DFT results

We ran r2SCAN on an O atom (bonded to 2 Ga and 1 Zn at 1.83 to 1.90 Å) (the higher in coupling of 2 such) in amorphous GaZnO_x (Ga/Zn = 1/1) (non-defective cell, melt-quench realization 8) (remark: such values missed their lab check; a learned potential made the glass) and found that its ¹⁷O QCC (C_Q) is 5.88 MHz and its asymmetry parameter η of the electric field gradient tensor is 0.14. We ran optB88-vdW on rev-vdW-DF2 geometries on an ordered monolayer of the carboxylic acid C19H38O2 (R-COOH → RCOO* + H*, R = octadecyl, H* on a surface anion) on bare wurtzite ZnO(10-10) (3.98 molecules per nm², 2 per cell) (remark: not checked against measurements) and found that its energy change per molecule on reaction of the gas with the uncoated surface (negative if energy is released) is -4.25 eV. We ran DD-r2SCAN on Y at the Hf position neighboring a missing O atom (YHf–VO) in monoclinic HfO2 (P21/c) (at the O site with 3 Hf neighbors (average distance 2.08 Å), spin moment 1 μB in the 0 charge state and 0 μB in the -1 charge state) (remark: such values missed their lab check) and found that its Franck–Condon relaxation energy in charge state 0 after a vertical transition from charge state -1 is 0.97 eV, its S (q = 0, from the q = -1 geometry) is 28, its effective phonon energy at charge 0, 0/-1 configuration coordinate is 29 meV, its Franck–Condon relaxation energy in charge state -1 after a vertical transition from charge state 0 is 0.92 eV, its S (q = -1, from the q = 0 geometry) is 27 and its effective phonon energy at charge -1, 0/-1 configuration coordinate is 28 meV. When an F atom (bonded to Xe, and to Mg of the surface) of intact adsorbed XeF2 on bare MgO(100) (coverage 0.71 per nm²) is calculated with r2SCAN+rVV10 (remark: at best metastable, as a reacted form is lower), the internuclear distance of the fluorine-xenon bond is 2.04 Å, the F–Mg bond length to the surface is 2.13 Å and the z coordinate relative to the highest non-hydrogen atom of the slab without adsorbate is 2.2 Å. We ran TASK on r2SCAN geometries on β-Ga2O3:I (C2/m) with [I] = 3.2×10²¹ cm⁻³ (5.56% of the O sites) (periodic neutral doping, site next to 3 Ga atoms (1 tetrahedral), host r2SCAN lattice, without spin-orbit coupling) (remark: not checked against measurements) and found that its rigid-band E_F − E_CBM of the pure host at equal electron concentration is 1.813 eV and its DOS at the Fermi level in the rigid-band approximation (undoped host, same electron density) is 3.6e+21 per eV per cm³. When Fe at the Si position (FeSi) in 4H-SiC (4H, Si(h) site, charge state +2, 2 unpaired electrons, free-carrier scattering neglected, defect concentration 1×10²⁰ cm⁻³) is calculated with PBEsol (partly with r2SCAN force constants) + T-matrix and Boltzmann transport (remark: the same calculation in r2SCAN missed its lab check on dopants that give free carriers; the defect's scattering is probably a little low; leaves out scattering by the defect's spin or reorientation; from a small supercell, whose images affect the defect strongly; sensitive to a small gap between the defect's levels), the mean phonon-defect scattering rate τ⁻¹ at 2 THz from the force-constant perturbation V_K alone is 0.14 ns⁻¹, the mean phonon-defect scattering rate τ⁻¹ at 3 THz from the force-constant perturbation V_K alone is 0.67 ns⁻¹, the mean phonon-defect scattering rate τ⁻¹ at 4 THz from the force-constant perturbation V_K alone is 2.0 ns⁻¹, the mean phonon-defect scattering rate τ⁻¹ at 6 THz from the force-constant perturbation V_K alone is 9.3 ns⁻¹, the mean phonon-defect scattering rate τ⁻¹ at 8 THz from the force-constant perturbation V_K alone is 49 ns⁻¹ and the mean phonon-defect scattering rate τ⁻¹ at 12 THz from the force-constant perturbation V_K alone is 78 ns⁻¹. We ran rev-vdW-DF2 on the band of the rock of SiH2 bonded to two Ge (one mode per cell) at the reacting site before the step SiH2* → SiH* + H* (bridging neighbouring atoms of two dimers in one row (Ge and Ge)) on otherwise pristine 2×1-reconstructed silicon (001) surface (computational cell 2.4 nm² in area) (remark: not checked against measurements) and found that its surface-normal component of the infrared intensity per cell is 0.5 km/mol. We ran r2SCAN+rVV10 on the antipolar Pbca phase of ZrO2 with Ga and V substituted on 9.38% and 9.38% of the cation sites, respectively (zero external stress, random alloy modelled by one Zr26Ga3V3O64 SQS) (remark: not checked against measurements) and found that its shortest edge length of the pseudo-cubic unit cell is 4.992 Å, its intermediate axis length of the pseudocubic unit cell is 5.064 Å and its longest pseudocubic axis is 5.219 Å. When interstitial Pt in amorphous Hf41Si11N48 (initially placed in the largest voids and relaxed, averaged over sites) is calculated with r2SCAN (remark: this method missed its lab check; a learned potential made the glass; single hops understate the barrier to diffusion), the E_m of the easiest single hop is 1.43 eV and the saddle-point solution energy of the lowest-barrier hop vs. bulk Pt is 0.44 eV. We ran ωB97X-D3(BJ) on the pre-reaction complex of the gas-phase ligand exchange Ta(CH3)3Cl2 + Ga(CH3)3 → Ta(CH3)4Cl + Ga(CH3)2Cl (spin-zero state) and found that its Ga–Cl distance (bond formed in the reaction) is 2.35 Å and its Mayer bond order of the Ga–Cl bond formed in the reaction is 0.49. We ran r2SCAN + T-matrix and Boltzmann transport on the Si interstitial (Si_i) in α-Ga2O3 (charge state +4, free-carrier scattering neglected, defect concentration 1 × 10²⁰ cm⁻³) (remark: this method missed its lab check on dopants that give free carriers; the defect's scattering is probably a little low) and found that its average phonon-defect scattering rate at 1.5 THz is 13 ns⁻¹, its average phonon-defect scattering rate at 2 THz is 43 ns⁻¹, its average phonon-defect scattering rate at 3 THz is 290 ns⁻¹, its average phonon-defect scattering rate at 4 THz is 200 ns⁻¹, its average phonon-defect scattering rate at 6 THz is 200 ns⁻¹ and its average phonon-defect scattering rate at 8 THz is 260 ns⁻¹. When an O atom (neighbours Ga at 1.89 Å (which has 4 O), In at 2.08 Å (3 O), In at 2.17 Å (5 O); 3.21 Å from the defect) at an O vacancy holding one H (charge 0; as H on metal; the missing O was bonded to 2 In, 1 Ga and 1 Zn; nearest metals Ga at 1.8 Å, Zn at 2.0 Å, In at 2.3 Å, In at 3.6 Å and In at 3.7 Å) in melt-quenched amorphous InGaZnO4 (quench rate 270 K/ps) is calculated with HSE06 on r2SCAN geometries (remark: not checked against measurements; a learned potential made the glass; this form is never the stable one in HSE06), the ¹⁷O isotropic hyperfine coupling constant is -70.6 MHz, the ¹⁷O hyperfine tensor eigenvalue closest to zero is -57.5 MHz, the ¹⁷O hyperfine principal value (intermediate in magnitude) is -57.8 MHz and the principal value of A(¹⁷O) with the largest magnitude is -96.4 MHz. We ran HSE06 on a gallium dangling bond back-bonded to three nitrogen atoms near the interface of SiO2 on polar GaN faces (0.7 Å into the GaN from interface 1, the Ga face, (0001), of GaN against SiO2, total charge 0, reaction: among the atoms of Ga-H + NH3, a step that breaks Ga-H and N-H and forms Ga-N and H-H) (remark: one path at one site in one model; a more direct path may be much lower; not checked against measurements) and found that its energy barrier from the initial state to the transition state is 1.63 eV and its reverse barrier is 0.36 eV. When an O atom (bonded to 2 Ga and 2 Zn; 3.58 Å from the defect) at an O vacancy holding one H (charge -1; as H on metal; the missing O was bonded to 2 Ga and 1 Zn; nearest metals Ga at 1.4 Å, Ga at 2.1 Å, Zn at 2.6 Å, Ga at 2.9 Å and Ga at 3.1 Å) in amorphous InGaZnO_x (In/Ga/Zn molar ratio 1/2/1) is calculated with LAK on r2SCAN geometries (remark: such values missed their lab check; a learned potential made the glass; it may ionize in a larger cell; metals trap two of the electrons, and in HSE06 such forms are almost never as stable as charge +1), the ¹⁷O QCC (C_Q) is -3.09 MHz. We ran RPBE ΔSCF on r2SCAN+rVV10 geometries on a C atom (bonded to 3 C and Pt) of intact adsorbed Pt(MeCp)Me3 on bare Co(0001) (coverage 1.19 per nm²) (remark: its lab check passed, but had no case like this; at best metastable, as a reacted form is lower) and found that its E_B(C 1s) (E_F = 0, calibrated to one experimental line) is 285.08 eV. When Fe at the Ga position neighboring Mg at the Ga position (FeGa–MgGa) in GaN (charge -1, spin 5/2, about Cs symmetry, nucleus: N with 3 Ga at 1.94 Å and 1 Fe at 1.98 Å, 1.98 Å from the atom with the most spin, mean of 2 alike) is calculated with HSE06, the p-orbital spin population in the atom's PAW sphere is 0.094 electrons. When a free-standing (211) slab of antipolar orthorhombic (Pbca) Hf0.5Zr0.5O2 with 5 cation layers (orientation referred to a 10.0 Å × 5.2 Å × 5.1 Å cell, cation planes alternately Hf and Zr, 4 surface O per 90 Å² on each face replaced with 2 F apiece) is calculated with r2SCAN+rVV10 (remark: not checked against measurements), the tensile (+) or compressive (−) surface stress along the cell's 7.29 Å axis is 2.80 N/m, the surface stress f_⊥ (perpendicular to the 7.29 Å cell edge, positive for tension) is 1.46 N/m and the absolute shear surface stress along the 7.29 Å lattice vector is 0.96 N/m. When N2H4 on the bare copper (100) surface (adsorbed without dissociation, 0.99/nm²) is calculated with rev-vdW-DF2 (remark: the same calculation in r2SCAN+rVV10 missed its lab check), the adsorption energy (negative if bound) is -1.02 eV. When the reaction Ru(Me-amd)2(CO)2* → Ru(Me-amd)2(CO)* + CO* on Al/Ru-terminated RuAl(110) (Me-amd: N,N'-dimethylacetamidinate) is calculated with optB88-vdW//rev-vdW-DF2 (remark: this method puts whole depositions too far uphill), the reaction energy with each species adsorbed separately is -0.69 eV. When a surface O atom (bonded to H and 2 Zr; 0.2 Å below the adsorbate-free surface's top heavy atom) beside reacted EtSH (split into C2H5S (on Zr) and H (on O)) on bare monoclinic ZrO2(001) (coverage 0.93 per nm²) is calculated with PBEsol ΔSCF on r2SCAN+rVV10 geometries (remark: its lab check passed, but had no case like this; the surface is metastable, as it has a lower form; other products may be lower), the O 1s binding energy (referenced to the vacuum level of the adsorbate-free surface, calibrated to one measured line) is 536.95 eV and the O 1s CLS relative to the substrate component is 1.13 eV. We ran ωB97M-V//ωB97X-D3(BJ) on the protonolysis reaction InF3(g) + CH3SH(g) → In(CH3S)F2(g) + HF(g) and found that its enthalpy change of the reaction at 298 K is -44.2 kJ mol⁻¹, its Gibbs free energy change for the reaction at 100 °C and 1 bar is -40.1 kJ mol⁻¹, its Gibbs free energy change for the reaction at 200 °C and 1 bar is -38.4 kJ mol⁻¹, its Gibbs free energy change for the reaction at 300 °C and 1 bar is -36.7 kJ mol⁻¹ and its Gibbs free energy change for the reaction at 400 °C and 1 bar is -35.0 kJ mol⁻¹. We ran r2SCAN+rVV10//rev-vdW-DF2 on Al(CH3)2Cp adsorbed on Al-terminated Ni2Al3(10-11) (remark: the same calculation in rev-vdW-DF2 missed its lab check on binding energies; an adsorbate's ring lies on the surface, and has nearly left its metal) and found that its Gibbs adsorption energy within the harmonic approximation at 200 °C and 10 Pa is -0.40 eV, its Gibbs adsorption energy within the harmonic approximation at 300 °C and 10 Pa is -0.07 eV and its Gibbs adsorption energy within the harmonic approximation at 400 °C and 10 Pa is 0.26 eV. When loss of the cyclo-CCHCHCHCH ligand from Mo(cyclo-CCHCHCHCH)(CH2CHCH2)(CO)2* to the Mo(321) surface, leaving Mo(CH2CHCH2)(CO)2* is calculated with harmonic transition-state theory on r2SCAN+rVV10//rev-vdW-DF2 (remark: the same calculation in rev-vdW-DF2 missed its lab check on barriers; an adsorbate's ring lies on the surface, and has nearly left its metal; the saddle has no imaginary mode on a rigid slab), the log10 k_f(200 °C) in s⁻¹ is 3.2, the log10 k_f(300 °C) in s⁻¹ is 4.9 and the log10 k_f(400 °C) in s⁻¹ is 6.1. When tetragonal (P42/nmc) Hf0.5Zr0.5O2 with Sc on 3.12% of the cation sites and F on 1.56% of the anion sites (stress-free, one quasi-random Zr16Hf15ScO63F cell) is calculated with r2SCAN+rVV10 (remark: not checked against measurements), the mean high-frequency relative permittivity is 4.90. We ran transition-state theory on r2SCAN+rVV10 on a single cobalt adatom at a close-packed step of Ag(100) (remark: this method missed its lab check on barriers) and found that its per-path rate constant for adatom hopping on the terrace at 25 °C is 26 s⁻¹, its per-path rate constant for adatom hopping on the terrace at 100 °C is 4500 s⁻¹, its per-path rate constant for adatom hopping on the terrace at 250 °C is 1.6e+06 s⁻¹ and its per-path rate constant for adatom hopping on the terrace at 400 °C is 4.1e+07 s⁻¹. When a top Ca atom (originally bonded to 7 F) carrying 2 H (the surface has 2 F fewer) on CaF2 (111) (periodic surface cell, 1.52 nm² in area) is calculated with r2SCAN+rVV10, the Bader charge of the Ca atom is 1.65 e, the total Bader charge of the ligands is -1.53 e, the outward displacement Δz of the calcium atom is 0.00 Å, the shortest Ca–surface bond length is 2.33 Å and the number of surface bonds retained by the Ca atom is 5. When the surface reaction N2H4(ads) → 2 NH2(ads) on Ru(10-15) with 1.8 EtCp per nm² coadsorbed (slab area 1.69 × 10⁻¹⁴ cm² per cell) is calculated with rev-vdW-DF2 (remark: this method missed its lab check on clean surfaces' barriers), the barrier height from the adsorbed reactant to the transition state is 0.20 eV and the activation energy of the reverse reaction from the separately adsorbed products is 2.89 eV. We ran PBEsol on the band of the Si-O stretch of OH bonded to Hf and Si (mixed with the Si-O stretch of OH bonded to Ga and Si; one mode per cell) at the reacting site after the step Ga-O-H* + HfCl4 → Ga-O-HfCl3* + HCl (earlier: GaMe3 binds at O-H and loses Me as CH4, then H2O replaces the grafted group's Me with OH, releasing CH4 (twice)) on hydroxylated α-cristobalite SiO2(101) (single silanols, 4.9 OH/nm²) (computational cell 1.6 nm² in area) (remark: another conformer than in r2SCAN+rVV10; the product may have lower forms) and found that its ⟨d⟩ of the stretching bonds is 1.674 Å. When the recoil ejection of TiF from the surface of pristine TiN(100) after an uptake of 1.4 F atoms nm⁻² (TiF launched as a whole with 8.762 eV along the outward normal, its Ti having 5 bonds to surface N and lying 1.83 Å below the outermost atom, 0.71 nm² surface cell, T = 0 K, single trajectory) is calculated with r2SCAN molecular dynamics, the rise in potential energy 149.82 fs into the simulation is 7.79 eV. We ran HSE06 on Hf at the Y position neighboring interstitial O (Hf_Y–O_i) in cubic Y2O3 (Ia-3) (charge 0, spin 1/2, on the Y site with 6 O at a mean 2.28 Å, about C1 symmetry, nucleus: O with 4 Y at 2.23 to 2.32 Å, 2.82 Å from the atom with the most spin) (remark: this charge is never the stable one) and found that its ¹⁷O A-tensor eigenvalue of smallest magnitude is -0.86 MHz, its intermediate-magnitude principal value of the ¹⁷O hyperfine tensor is -0.91 MHz, its principal component of A(¹⁷O) with the largest absolute value is -14.2 MHz and its core contribution to the ¹⁷O Fermi contact term is 3.59 MHz. When an O atom (bonded to 2 Ga and 1 Zn at 1.83 to 2.01 Å) (the lower in coupling of 2 such) in amorphous GaZnO_x (Ga/Zn = 2/1) (non-defective cell, melt-quench realization 8) is calculated with HSE06 on r2SCAN geometries (remark: such values missed their lab check; a learned potential made the glass), the ¹⁷O QCC (C_Q) is 5.19 MHz. When Li at the Mg position (LiMg) in cubic MgZn3Se4 (P-43m) (chemically ordered alloy) is calculated with r2SCAN with HSE06 band edges + a polaron self-interaction correction (remark: the host's gap may be too narrow; this method missed its lab check), the trap level E_t − E_v (0/-) is 0.43 eV and the trap depth E_c − E_t (0/-) is 2.20 eV.